Calculated properties

According to r2SCAN, CsK5(IO3)6 (space group P1) (no spin) has a ΔEf of -1.03 eV per atom.

According to r2SCAN, EuNiP (space group P-6m2) has a ΔEf of -1.08 eV per atom.

According to r2SCAN, Sm2Bi4O9 (space group P21212) (non-spin-polarized) has a ΔEf of -2.09 eV per atom.

At the r²SCAN+rVV10 level, TlInBr4Cl2 (space group C2) shows a ΔEf of -0.92 eV per atom.

According to PBE, thorium(II) oxide (ThO) (space group Fm-3m) has a ΔEf of -2.61 eV per atom.

At the r2SCAN level, Rb3Mg(PH2)2(PO4) (space group P-1) shows a ΔEf of -1.41 eV per atom.

According to r²SCAN+rVV10, Ca3O2(OH)2 (space group R-3m) has a ΔEf of -2.59 eV per atom.

According to r2SCAN, Nb3Os2CuSn3 (space group P-62m) has a ΔEf of -0.01 eV per atom.